Computed values

[r2SCAN on HSE06 geometries] wurtzite GaN (P63mc), Li on Ga's site, charge +1, spin 3/2, about Cs symmetry, nucleus: N with 3 Ga at 1.91 to 1.92 Å and 1 Li at 1.95 Å, 3.35 Å from the atom with the most spin (remark: a lower, rearranged state exists; the ground state is unsure): CQ(¹⁴N) = -0.69 MHz, N↑ − N↓ in the atom's Voronoi cell = 0.189 electrons
[r2SCAN on HSE06 geometries] β-N₄Si₃, P substitutional on N, charge +1, spin 1/2, on the N site with 3 Si at a mean 1.73 Å, about C3h symmetry, nucleus: N with 3 Si at 1.73 Å, 5.77 Å from the atom with the most spin, mean of 2 alike (remark: this charge is never the stable one): CQ(¹⁴N) = -2.18 MHz, N↑ − N↓ in the atom's Voronoi cell = 0.007 electrons
[r2SCAN on HSE06 geometries] 2H-AlN, P substitutional on N, charge +1, spin 1/2, about C3v symmetry, nucleus: N with 4 Al at 1.85 to 1.91 Å, 3.11 Å from the atom with the most spin, mean of 3 alike: CQ(¹⁴N) = -0.23 MHz, N↑ − N↓ in the atom's Voronoi cell = 0.070 electrons